Calculated properties

crystal; space group; system; functional; remark; result
VMoNi₈; P4/m; uniaxially strained by +1.6% along [100], zero transverse strain; vdW-DF-C09; -; DOS within ~0.2 eV of E_F 1.199 states/eV per atom
FeCoNi5; R3m; -; PBEsol; -; "DOS within ~0.2 eV of E_F 1.139 states/eV per atom; spin polarisation in the vicinity of the Fermi level -66.27 %; maximum site-projected spin moment 2.349 μB"
V3PtB4; Pmmm; +1.5% biaxial strain in the (001) plane; r2SCAN; -; "DOS within ~0.2 eV of E_F 0.720 states/eV per atom; strain-induced change in total energy 5.165 meV per atom; average in-plane stress (tensile positive) 6.095 GPa"
Cd2WVN4; P-6m2; on the lattice of Cd2WMoN4; revTPSS; -; "DOS within ~0.2 eV of E_F 0.293 states/eV per atom; spin polarisation in the vicinity of the Fermi level -61.22 %; maximum site-projected spin moment 0.698 μB"
Au₂InGa₂; P6₃/mmc; uniaxial strain ε = +1% along [0001]; rev-vdW-DF2; -; "DOS within ~0.2 eV of E_F 0.343 states/eV per atom; strain-induced change in total energy 0.922 meV per atom; uniaxial normal stress (compression negative) 1.161 GPa"
Au₃Cu; Pmmn; -; r2SCAN; -; "DOS within ~0.2 eV of E_F 0.276 states/eV per atom; relative total energy (Pm3̄m phase taken as zero) 10.31 meV per atom"
NbW₂S₅Te; Cm; (010) biaxial strain, ε = -0.5%; vdW-DF; -; DOS within ~0.2 eV of E_F 0.362 states/eV per atom
IrCo₅; P6̄2m; -; LDA; -; "DOS within ~0.2 eV of E_F 1.320 states/eV per atom; spin polarisation in the vicinity of the Fermi level -3.52 %; maximum site-projected spin moment 1.664 μB"
Sc3CoAl; P63/mmc; on the lattice of Sc3CoIn; mBEEF; -; DOS within ~0.2 eV of E_F 0.883 states/eV per atom
NaIrF₆; R3̄m; -; PBEsol; -; "DOS within ~0.2 eV of E_F 0.823 states/eV per atom; spin polarisation in the vicinity of the Fermi level -99.98 %; maximum site-projected spin moment 1.220 μB"
Cu2SnS3; Immm; -; HSE06; -; DOS within ~0.2 eV of E_F 0.388 states/eV per atom
Ca₂PdAu₃In₂; P3m1; at p = 4 GPa; rMGGAC; doubtful: the run may have ended in a false, metastable or unconverged electronic or spin state; DOS within ~0.2 eV of E_F 0.461 states/eV per atom
Mg₂YIn₃; Cmmm; -; LDA; -; DOS within ~0.2 eV of E_F 0.418 states/eV per atom
PdCuAsO; P4/nmm; (001) biaxial strain, ε = +0.75%; LDA; -; DOS within ~0.2 eV of E_F 0.526 states/eV per atom
BaYFe2O5; P4/mmm; -; LAK; not the ground state; "DOS within ~0.2 eV of E_F 0.129 states/eV per atom; spin polarisation in the vicinity of the Fermi level -88.50 %; maximum site-projected spin moment 3.965 μB"
ZnInBiTe; R3m; -; PBEsol; -; DOS within ~0.2 eV of E_F 0.041 states/eV per atom
Nb₄W₂Mo₃; P3̄m1; -; LDA; -; DOS within ~0.2 eV of E_F 0.568 states/eV per atom
Pd₂Si; P6̄2m; -; PBEsol; -; DOS within ~0.2 eV of E_F 0.205 states/eV per atom
3R-NbS2; R3m; -; GFN1-xTB (tight binding); doubtful: it relaxed to a cell whose proportions differ from the given one's by over 8%; "DOS within ~0.2 eV of E_F 1.407 states/eV per atom; average electron speed at the Fermi level 1.154 10⁵ m/s"
BaLaFe₂O₅; P4/mmm; -; PBEsol+SOC; doubtful: the k-mesh, or the interpolation on it, may be too coarse; DOS within ~0.2 eV of E_F 0.406 states/eV per atom
Ru3Rh; Pmm2; -; LDA; -; "DOS within ~0.2 eV of E_F 0.899 states/eV per atom; average electron speed at the Fermi level 5.056 10⁵ m/s"
LaCo; P63/mmc; -; HLE17; doubtful: the run may have ended in a false, metastable or unconverged electronic or spin state; "DOS within ~0.2 eV of E_F 1.288 states/eV per atom; average electron speed at the Fermi level 1.620 10⁵ m/s; spin polarisation in the vicinity of the Fermi level -63.91 %; maximum site-projected spin moment 0.899 μB"
TiMn₂S₆; P3̄m1; -; mBEEF; -; "DOS within ~0.2 eV of E_F 0.089 states/eV per atom; spin polarisation in the vicinity of the Fermi level 6.70 %; maximum site-projected spin moment 3.170 μB"
ZrS; P4/nmm; (110) biaxial strain, ε = +3%; GFN1-xTB (tight binding); -; "DOS within ~0.2 eV of E_F 3.898 states/eV per atom; average electron speed at the Fermi level 0.739 10⁵ m/s; average in-plane stress (tensile positive) 2.097 GPa"